DFT results

WC predicts that Hg1 La1 Si1 (space group P6₃/mmc, No. 194) has a density of states within about 0.2 eV of the Fermi level of 0.671 states/eV per atom.

DFT-HSE06 gives CuFe2IO6 (space group R3) a density of 5.640 g/cm³, a mean distance to the nearest neighbour of 1.926 Å, a lattice constant a of 5.401 Å, a lattice constant c of 13.92 Å and a mean distance from the Cu site to its 6 nearest neighbours of 2.441 Å.

DFT-r2SCAN gives C2 N4 Sr1 Zn1 (space group Cmcm, No. 63) a mean electronic relative permittivity of 3.375 and a long-wavelength refractive index (mean over directions) of 1.837.

DFT-PBEsol gives Ag2 C1 O3 (space group P2₁/m, No. 11) (+1.5% shear strain between [001] and [010]) a lowest optical phonon at the zone centre (negative if imaginary) of 17.07 cm⁻¹.

DFT-HSE06 gives N1 P1 V2 (space group P6₃/mmc, No. 194) a formation energy of -0.9 eV per atom.

BLYP predicts that Cr1 Mo2 Pd6 Zn3 (space group Cmmm, No. 65) (remark: not the ground state) has a net magnetic moment of 0.3 μB per atom.

DFT-r2SCAN predicts that Ag2 Al3 Cu1 S6 (space group C2, No. 5) has a mean electronic relative permittivity of 5.528 and a long-wavelength refractive index (mean over directions) of 2.351.

HSEsol predicts that Ag1 Li1 O4 Sr2 (space group P4/mmm, No. 123) (+1.5% uniaxial strain along [001]) has a volume of 14 Å³ per atom.